Computed values

NdSb2O4Cl in P4/mmm was studied in N12, where its formation energy from the elements equals -1.97 eV atom⁻¹. Within vdW-DF-C09, PtSnMoTe6 in P3m1 (remark: doubtful: it includes the strain energy of another functional's geometry) is found to have a formation energy from the elements of -0.07 eV atom⁻¹. Lu2W2C3 in C2/m was studied in DFT-PBEsol, where its formation energy from the elements equals -0.39 eV atom⁻¹. Within MS1, TiNiGe4 in F222 (remark: doubtful: it includes the strain energy of another functional's geometry) is found to have a formation energy from the elements of -0.12 eV atom⁻¹. Hg2ZnTe3 in P-3m1 was studied in DFT-HSE06 (remark: doubtful: it includes the strain energy of another functional's geometry), where its formation energy from the elements equals -0.12 eV atom⁻¹. Within PET-OMat-S (machine-learned potential), Sn3Be2Se4Te in R3m is found to have a formation energy from the elements of -0.37 eV atom⁻¹. Within rMS-RPBEl, ZrTiV3Ir in R3m (remark: doubtful: it includes the strain energy of another functional's geometry) is found to have a formation energy from the elements of -0.44 eV atom⁻¹. Within r2SCAN+D3(BJ)-ATM, V2W3O12 in Pbcn is found to have a formation energy from the elements of -2.39 eV atom⁻¹. AuIn4P2 in C2/m was studied in SevenNet-0 (machine-learned potential), where its formation energy from the elements equals -0.08 eV atom⁻¹. Within SCAN, silicon telluride in P-31m (remark: doubtful: it includes the strain energy of another functional's geometry) is found to have a formation energy from the elements of 0.05 eV atom⁻¹. Experimentally, Si2Te3 (P-31c) has a formation enthalpy of -18.6 kcal/mol, or -0.161 eV/atom (298 K). Cs2CdPH in P21/m was studied in PET-OMat-S (machine-learned potential), where its formation energy from the elements equals -0.27 eV atom⁻¹. Within BLYP, Mn5Pt4Au in P4/mmm (spins ferromagnetic) (remark: doubtful: it includes the strain energy of another functional's geometry) is found to have a formation energy from the elements of -0.30 eV atom⁻¹.